Calculated properties

crystal & case & theory & remark & E$_B$(Hf 4f7/2) (adsorbate-free surface E$_{vac}$ = 0, calibrated to one experimental line) [eV] \\
\hline
hydroxylated ($\bar{1}$11) face of monoclinic-phase HfO$_2$ bearing 2.3 terminal and 2.3 bridging OH groups per square nanometer & surface Hf atom (bonded to 6 O, and to O of the adsorbate; 1.5 Å below the adsorbate-free surface's top heavy atom; one of 2 alike) beside intact adsorbed Hf(OtBu)4, coverage 0.57 × 10¹⁴ cm⁻² & r²SCAN ΔSCF on r²SCAN+rVV10 geometries & its lab check passed, but had no case like this; its calibration, in a metal, may not carry over; less sure for a transition metal in a compound & 21.32 \\
β-Si3N4(0001) with 6.0 F and 6.0 NH per nm² & Hf atom (bonded to 4 Br, and to F of the surface) of intact adsorbed HfBr4, coverage 0.67 per nm² & PBEsol ΔSCF on r²SCAN+rVV10 geometries & its lab check passed, but had no case like this; its calibration, in a metal, may not carry over; less sure for a transition metal in a compound & 22.46 \\